First-principles data

When InSnTe3 in P-31m is calculated with HSE06+D3(BJ), the E_form is -0.23 eV/atom. We ran PET-OMat-S (machine-learned potential) on Pb3Si2 in R-3m, #166 and found that its V/N is 33.1 Å^3/atom. We ran SCAN on Ti4CuInC2 in P-6m2, #187 and found that its V/N is 13.8 Å^3/atom. When NaLi2Sb in Fm-3m, #225 is calculated with RPA@r2SCAN, the E_form is -0.71 eV/atom. When B1 CdSe (under biaxial strain of +2.4% in the (110) plane) is calculated with AM05, the electronic density of states near the Fermi level (within about 0.2 eV) is 0.260 states/eV per atom, the average Fermi velocity is 4.157 10⁵ m/s, the elastic strain energy is 7.402 meV/atom and the half-trace of the in-plane stress tensor (compression negative) is 2.365 GPa. We ran HSE on Al5PSb4 in R3m, #160 (external pressure of 3 GPa) and found that its computed smallest direct gap is 1.014 eV. We ran GGA-PBEsol on InGa4As4P in Imm2, #44 and found that its polycrystalline longitudinal sound velocity is 4.845 km s⁻¹, its transverse wave speed cT in a polycrystalline solid is 2.773 km s⁻¹ and its θD from elastic constants is 321.9 K. When La3RuBi in R3m, #160 is calculated with HSEsol+SOC, the V/N is 31.5 Å^3/atom. When CsKPtC2 in P3m1 is calculated with HSE, the computed bandgap energy is 1.89 eV. When Ti3TaCN3 in P4/mmm, #123 is calculated with r2SCAN+SOC, the electronic density of states near the Fermi level (within about 0.2 eV) is 0.380 states/eV per atom. When KNaZn2P2 in P-3m1, #164 is calculated with PET-OMat-S (machine-learned potential), the bulk elastic modulus is 38 GPa. We ran r²SCAN on Ti2Ru in P-3m1, #164 (remark: without LO-TO splitting) and found that its top zone-centre optical mode is 306 cm⁻¹. When Ga2Al3As3Sb2 in Imm2, #44 is calculated with GGA-PBEsol, the computed smallest direct gap is 0.664 eV. We ran PET-OMAD-S (machine-learned potential) on Ba2Cu3AgO4 in C2/m, #12 ([010] axis strained uniaxially by -1%) and found that its V/N is 16.6 Å^3/atom. We ran r²SCAN on LiTiTe2 in P-3m1, #164 and found that its calculated density is 5.380 g/cc, its mean nearest-neighbour (NN) spacing is 2.859 Å, its a is 4.003 Å, its lattice parameter c is 6.896 Å and its average of the 6 shortest interatomic distances from the Ti site is 2.833 Å. We ran HSE on Si3C in P3m1, #156 and found that its V/N is 14.7 Å^3/atom. We ran r²SCAN on PdCu4Sb in F-43m, #216 (strained +3.38% in shear between [001] and [110]) and found that its mean nearest-neighbour (NN) spacing is 2.554 Å, its minimum first-shell coordination distance d_min of Sb is 2.838 Å and its longest Sb bond length in the first coordination shell is 3.060 Å. We ran mBJ on alpha-MgSO4 and found that its computed bandgap energy is 8.52 eV. We ran r²SCAN on ScGaAl2N4 in Pm, #6 (external pressure of 4 GPa) and found that its computed smallest direct gap is 3.703 eV. We ran MS-PBEl on Cs2SiCl4Br2 in I4/mmm, #139 (remark: doubtful) and found that its direction-averaged hole mass mh (harmonic mean) is 2.612 mₑ. When Cs3KSe2 in P-4m2, #115 is calculated with PET-OMAD-S (machine-learned potential), the V/N is 45.0 Å^3/atom. When TiRuPtAl in P4mm, #99 is calculated with r²SCAN, the E_form is -0.97 eV/atom. We ran PET-MAD-S 1.6 (machine-learned potential) on LiHg2BSe4 in I-4, #82 (under biaxial strain of -3% in the (001) plane) and found that its V/N is 22.5 Å^3/atom. We ran MACE-MPA-0 (machine-learned potential) on LaScGe2 in Amm2, #38 and found that its bulk elastic modulus is 70 GPa. When MnAlF5 in Immm (+2.4% biaxial strain in the (100) plane, other dimensions held) is calculated with r2SCAN+rVV10, the net magnetization is 0.71 Bohr magnetons per atom. We ran r²SCAN on V2CoC in R3m, #160 (using the V2IrC cell parameters) (remark: doubtful) and found that its mean nearest-neighbour (NN) spacing is 2.156 Å and its average of the 12 shortest interatomic distances from the Co site is 2.752 Å. When LaZnSi in P6_3/mmc, #194 is calculated with MACE-MPA-0 (machine-learned potential), the V/N is 22.5 Å^3/atom. When LuCuOTe in P4/nmm is calculated with r²SCAN (remark: doubtful: two programs disagree under PBEsol), the ε∞ (isotropic average) is 8.264, the n∞ (orientational average) is 2.875 and the birefringence n∥ − n⊥ relative to the optic axis is -0.189. We ran DFT-LDA on SrHfF6 in R-3m (remark: doubtful: it includes the strain energy of another functional's geometry) and found that its ΔE relative to Fm-3m is 17.16 meV/atom. We ran GW (G0W0 from HSE06) on RbGaAsH in P3m1, #156 (using the RbAlAsH cell parameters) and found that its computed smallest direct gap is 2.212 eV. When FrPb2F5 in I4/mmm, #139 is calculated with MS0, the direction-averaged hole mass mh (harmonic mean) is 0.740 mₑ. When SiTe in Cmc2_1, #36 (under biaxial strain of -1% in the (010) plane) is calculated with rev-vdW-DF2, the V/N is 28.1 Å^3/atom.